Simulation summary

At the r²SCAN level, BaRhRuO6 in P312 (temperature: 300 K) shows a lattice thermal conductivity (a) of 6.9 W/(m K), a lattice thermal conductivity (b) of 6.9 W/(m K) and a lattice thermal conductivity (c) of 2.8 W/(m K).

At the r²SCAN level, Li2CuSb in F-43m shows an electron Frohlich coupling of 0.336, an electron polaron binding of 11 meV, an electron polaron mass of 0.48 m_e, a hole Frohlich coupling of 0.257, a hole polaron binding of 8.2 meV and a hole polaron mass of 0.24 m_e.

According to HSE06+SOC, mobile holes (h⁺) in tungstenite (tungsten disulfide) in P6_3/mmc has a Seebeck coefficient at 600 K (doping 1e+18 per cm³) of 524 μV/K, a Seebeck coefficient at 600 K (doping 1e+19 per cm³) of 327 μV/K, a Seebeck coefficient at 600 K (doping 1e+20 per cm³) of 152 μV/K and a Seebeck coefficient at 600 K (doping 1e+21 per cm³) of 61 μV/K.

At the r²SCAN level, Sr2BiScO6 in P2_1/c (temperature: 600 K) shows a frequency below which heat is carried in 100 nm grains (50%) of 61 cm-1 and a frequency below which heat is carried in 100 nm grains (90%) of 248 cm-1.